DFT results

Q: What does PET-OMAD-S (machine-learned potential) give for Sc3RuPd2 (P4/mmm)?
A: The elastic stiffness coefficient c44 is 49.96 GPa, the polycrystalline Poisson's ratio ν (Hill average) is 0.333, the longitudinal acoustic velocity (polycrystalline average) is 4.963 km/s, the polycrystalline transverse sound velocity is 2.484 km/s and the θ_D from elastic constants is 323.6 K.

Task: estimate the PET-MAD-S 1.6+D3(BJ) (machine-learned potential) result for AlGa3S4F4 (P3m1).
Answer: elastic stiffness coefficient c44 14.41 GPa, Γ-point frequency of the computational cell's topmost phonon branch 819.5 cm⁻¹, energy of mixing ΔE_mix (reference states: GaSF and AlSF, both in space group P3m1) -0.781 meV atom⁻¹ and polycrystalline Poisson's ratio ν (Hill average) 0.261

Task: estimate the r2SCAN result for Ti5Zn4Al (P4/mmm) (remark: doubtful).
Answer: elastic stiffness coefficient c44 112.1 GPa, max. atomic spin moment m_s 0.817 Bohr magnetons and polycrystalline Poisson's ratio ν (Hill average) 0.253

Q: What does PBEsol give for LiFeHf2O6 (R3)?
A: The elastic stiffness coefficient c44 is 48.07 GPa, the Γ-point frequency of the computational cell's topmost phonon branch is 691.1 cm⁻¹, the max. atomic spin moment m_s is 3.893 Bohr magnetons, the polycrystalline Poisson's ratio ν (Hill average) is 0.311, the longitudinal acoustic velocity (polycrystalline average) is 5.361 km/s and the polycrystalline transverse sound velocity is 2.807 km/s.

Task: estimate the SevenNet-0 (machine-learned potential) result for CsRu2P2 (I4/mmm).
Answer: elastic stiffness coefficient c44 8.98 GPa, polycrystalline Poisson's ratio ν (Hill average) 0.334, longitudinal acoustic velocity (polycrystalline average) 3.619 km/s, polycrystalline transverse sound velocity 1.807 km/s and θ_D from elastic constants 211.8 K

Q: What does PBEsol give for Y3RhIn2Al3 (P-62m)?
A: The elastic stiffness coefficient c44 is 77.34 GPa, the polycrystalline Poisson's ratio ν (Hill average) is 0.233, the longitudinal acoustic velocity (polycrystalline average) is 5.203 km/s, the polycrystalline transverse sound velocity is 3.070 km/s and the θ_D from elastic constants is 365.6 K.

Q: What does SevenNet-0+D3(BJ) (machine-learned potential) give for Ba2CdZnO2S2 (P3m1)?
A: The elastic stiffness coefficient c44 is 23.89 GPa, the polycrystalline Poisson's ratio ν (Hill average) is 0.346, the longitudinal acoustic velocity (polycrystalline average) is 4.094 km/s, the polycrystalline transverse sound velocity is 1.987 km/s and the θ_D from elastic constants is 234.2 K.

Task: estimate the PET-OMat-S (machine-learned potential) result for ScZrSnC (P63mc).
Answer: elastic stiffness coefficient c44 64.83 GPa, polycrystalline Poisson's ratio ν (Hill average) 0.234, longitudinal acoustic velocity (polycrystalline average) 5.647 km/s, polycrystalline transverse sound velocity 3.329 km/s and θ_D from elastic constants 417.6 K

Task: estimate the PBEsol result for Cs2PdH4 (I4/mmm).
Answer: elastic stiffness coefficient c44 5.62 GPa, polycrystalline Poisson's ratio ν (Hill average) 0.323, longitudinal acoustic velocity (polycrystalline average) 2.263 km/s, polycrystalline transverse sound velocity 1.157 km/s and θ_D from elastic constants 134.5 K

Task: estimate the PET-OMat-S (machine-learned potential) result for Ni7As2Te (I4/mmm).
Answer: elastic stiffness coefficient c44 59.32 GPa, polycrystalline Poisson's ratio ν (Hill average) 0.401, longitudinal acoustic velocity (polycrystalline average) 4.719 km/s, polycrystalline transverse sound velocity 1.915 km/s and θ_D from elastic constants 271.7 K

Q: What does PET-OMat-S (machine-learned potential) give for Ir12Co2Ni (I4/m)?
A: The elastic stiffness coefficient c44 is 212.6 GPa, the Γ-point frequency of the computational cell's topmost phonon branch is 213.1 cm⁻¹, the energy of mixing ΔE_mix (reference states: Ir4Ni and Ir4Co, both in space group I4/m) is -0.834 meV atom⁻¹, the polycrystalline Poisson's ratio ν (Hill average) is 0.249, the longitudinal acoustic velocity (polycrystalline average) is 5.173 km/s and the polycrystalline transverse sound velocity is 2.990 km/s.

Q: What does PBEsol give for Sn3As2S6 (P-3)?
A: The elastic stiffness coefficient c44 is 20.75 GPa, the polycrystalline Poisson's ratio ν (Hill average) is 0.359, the longitudinal acoustic velocity (polycrystalline average) is 3.536 km/s, the polycrystalline transverse sound velocity is 1.659 km/s and the θ_D from elastic constants is 191.2 K.

Task: estimate the r2SCAN result for CaPt3Ga2 (P6/mmm).
Answer: elastic stiffness coefficient c44 64.25 GPa, polycrystalline Poisson's ratio ν (Hill average) 0.288, longitudinal acoustic velocity (polycrystalline average) 4.569 km/s, polycrystalline transverse sound velocity 2.493 km/s and θ_D from elastic constants 317.2 K

Task: estimate the MACE-MPA-0 (machine-learned potential) result for CaPbS2 (P4/mmm).
Answer: elastic stiffness coefficient c44 20.50 GPa, polycrystalline Poisson's ratio ν (Hill average) 0.282, longitudinal acoustic velocity (polycrystalline average) 4.251 km/s, polycrystalline transverse sound velocity 2.341 km/s and θ_D from elastic constants 263.9 K

Q: What does Stillinger-Weber (force field) give for CdZn4S3Se2 (I-4m2)?
A: The elastic stiffness coefficient c44 is 28.54 GPa, the polycrystalline Poisson's ratio ν (Hill average) is 0.334, the longitudinal acoustic velocity (polycrystalline average) is 4.846 km/s, the polycrystalline transverse sound velocity is 2.420 km/s and the θ_D from elastic constants is 289.0 K.

Q: What does PET-OMAD-S (machine-learned potential) give for ScZrZn2 (P4/mmm)?
A: The elastic stiffness coefficient c44 is 68.61 GPa, the polycrystalline Poisson's ratio ν (Hill average) is 0.309, the longitudinal acoustic velocity (polycrystalline average) is 4.836 km/s, the polycrystalline transverse sound velocity is 2.543 km/s and the θ_D from elastic constants is 324.2 K.

Q: What does PBEsol give for hexagonal zinc metatitanate?
A: The elastic stiffness coefficient c44 is 38.57 GPa, the polycrystalline Poisson's ratio ν (Hill average) is 0.360, the longitudinal acoustic velocity (polycrystalline average) is 7.171 km/s, the polycrystalline transverse sound velocity is 3.349 km/s and the θ_D from elastic constants is 517.1 K.

Q: What does PET-OMat-S (machine-learned potential) give for Au6AgSn8 (R-3)?
A: The elastic stiffness coefficient c44 is 6.15 GPa, the polycrystalline Poisson's ratio ν (Hill average) is 0.451, the longitudinal acoustic velocity (polycrystalline average) is 2.656 km/s, the polycrystalline transverse sound velocity is 0.795 km/s and the θ_D from elastic constants is 92.51 K.

Q: What does MACE-MPA-0 (machine-learned potential) give for Sc2HfB6 (P6/mmm)?
A: The elastic stiffness coefficient c44 is 189.0 GPa, the polycrystalline Poisson's ratio ν (Hill average) is 0.165, the longitudinal acoustic velocity (polycrystalline average) is 8.835 km/s, the polycrystalline transverse sound velocity is 5.599 km/s and the θ_D from elastic constants is 851.4 K.

Task: estimate the PBEsol result for TiAu4 (I4/m).
Answer: elastic stiffness coefficient c44 80.10 GPa, polycrystalline Poisson's ratio ν (Hill average) 0.370, longitudinal acoustic velocity (polycrystalline average) 3.828 km/s, polycrystalline transverse sound velocity 1.739 km/s and θ_D from elastic constants 229.1 K

Task: estimate the PET-MAD-S 1.6 (machine-learned potential) result for HfWN2 (P-6).
Answer: elastic stiffness coefficient c44 182.1 GPa and polycrystalline Poisson's ratio ν (Hill average) 0.264

Q: What does PBEsol give for TiVMoPt (F-43m)?
A: The elastic stiffness coefficient c44 is 89.83 GPa, the polycrystalline Poisson's ratio ν (Hill average) is 0.323, the longitudinal acoustic velocity (polycrystalline average) is 5.631 km/s, the polycrystalline transverse sound velocity is 2.882 km/s and the θ_D from elastic constants is 394.7 K.

Task: estimate the PET-OMat-S (machine-learned potential) result for Co3Cu4Al (P3m1).
Answer: elastic stiffness coefficient c44 53.16 GPa and polycrystalline Poisson's ratio ν (Hill average) 0.326

Q: What does GFN1-xTB (tight binding) give for In5P4Sb (I-4)?
A: The elastic stiffness coefficient c44 is 26.67 GPa, the Γ-point frequency of the computational cell's topmost phonon branch is 345.5 cm⁻¹, the polycrystalline Poisson's ratio ν (Hill average) is 0.355, the H_V (empirical estimate) is 3.071 GPa, the longitudinal acoustic velocity (polycrystalline average) is 4.295 km/s and the polycrystalline transverse sound velocity is 2.037 km/s.

Q: What does PBEsol give for Cs2NaScH6 (Fm-3m)?
A: The elastic stiffness coefficient c44 is 19.43 GPa, the polycrystalline Poisson's ratio ν (Hill average) is 0.213, the longitudinal acoustic velocity (polycrystalline average) is 3.526 km/s, the polycrystalline transverse sound velocity is 2.129 km/s and the θ_D from elastic constants is 270.1 K.

Task: estimate the PET-OMAD-S (machine-learned potential) result for ZrAgAl (I4mm).
Answer: elastic stiffness coefficient c44 75.17 GPa, polycrystalline Poisson's ratio ν (Hill average) 0.308, longitudinal acoustic velocity (polycrystalline average) 4.902 km/s, polycrystalline transverse sound velocity 2.581 km/s and θ_D from elastic constants 329.4 K

Q: What does PBEsol give for Sr2AsBr (I41/amd)?
A: The elastic stiffness coefficient c44 is 15.25 GPa, the Γ-point frequency of the computational cell's topmost phonon branch is 168.9 cm⁻¹, the polycrystalline Poisson's ratio ν (Hill average) is 0.232, the longitudinal acoustic velocity (polycrystalline average) is 3.707 km/s, the polycrystalline transverse sound velocity is 2.190 km/s and the θ_D from elastic constants is 228.6 K.

Task: estimate the MACE-MPA-0 (machine-learned potential) result for LaPd2Zn2 (Fmmm).
Answer: elastic stiffness coefficient c44 22.71 GPa, polycrystalline Poisson's ratio ν (Hill average) 0.388, longitudinal acoustic velocity (polycrystalline average) 3.549 km/s, polycrystalline transverse sound velocity 1.516 km/s and θ_D from elastic constants 188.3 K

Q: What does EAM (force field) give for MoPt5Cu4 (P4/mmm)?
A: The elastic stiffness coefficient c44 is 76.82 GPa, the polycrystalline Poisson's ratio ν (Hill average) is 0.383, the longitudinal acoustic velocity (polycrystalline average) is 3.984 km/s, the polycrystalline transverse sound velocity is 1.737 km/s and the θ_D from elastic constants is 245.9 K.

Task: estimate the PET-MAD-S 1.6+D3(BJ) (machine-learned potential) result for AgCuAl2S4 (I-42m).
Answer: elastic stiffness coefficient c44 31.96 GPa, polycrystalline Poisson's ratio ν (Hill average) 0.353, longitudinal acoustic velocity (polycrystalline average) 5.468 km/s, polycrystalline transverse sound velocity 2.609 km/s and θ_D from elastic constants 325.1 K

Q: What does SevenNet-l3i5 (machine-learned potential) give for SrLa2ZrO6 (R3)?
A: The elastic stiffness coefficient c44 is 41.92 GPa, the Γ-point frequency of the computational cell's topmost phonon branch is 585.4 cm⁻¹, the polycrystalline Poisson's ratio ν (Hill average) is 0.312, the longitudinal acoustic velocity (polycrystalline average) is 5.351 km/s, the polycrystalline transverse sound velocity is 2.798 km/s and the θ_D from elastic constants is 366.4 K.

Task: estimate the MACE-MPA-0 (machine-learned potential) result for TaNbW4 (P-3m1).
Answer: elastic stiffness coefficient c44 139.2 GPa, polycrystalline Poisson's ratio ν (Hill average) 0.340, longitudinal acoustic velocity (polycrystalline average) 5.355 km/s, polycrystalline transverse sound velocity 2.635 km/s and θ_D from elastic constants 344.7 K